Computed values

According to r2SCAN meta-GGA, orthorhombic B2 Fe2 V1 [Cmmm] has a largest atomic moment of 2.37 μB, a magnetisation of 0.00 T, a size of the spin polarisation at Fermi level of 0.0 % and a lead of parallel spins over the best other order of -54.8 meV per magnetic atom.

At the r2SCAN meta-GGA level, Mn5Ir3N [P4/mmm] shows a largest atomic moment of 3.14 μB, a magnetisation of 0.00 T, a size of the spin polarisation at Fermi level of 0.0 % and a lead of parallel spins over the best other order of -343 meV per magnetic atom.

At the GGA-PBEsol level, Ba3Tm4O9 [R3] (remark: 4f moments left out) shows a net moment of 0.00 μB/atom.

According to r2SCAN+rVV10, orthorhombic Se4 Te1 Tl2 [Pmn21] has a net moment of 0.00 μB/atom.

According to GGA-PBE, β-WP2 has a density of 9.13 g/cm³, an energy above competing phases of -54 meV/atom, a cohesive energy of 5.52 eV/atom and a states at Fermi level of 0.19 per eV per atom. In experiments on WP2 (Cmc21), the density is 9.17 g/cm³ (MoP2 type).

According to HSE06 hybrid DFT, YBiSe3 [R3m] has a calculated least direct gap of 1.57 eV.

According to r2SCAN+rVV10, RbY2SbS5 [Cmc21] has a net moment of 0.00 μB/atom.

At the r2SCAN meta-GGA level, tetragonal B1 Li2 Lu1 O4 [I-42m] shows a calculated band gap of 5.11 eV.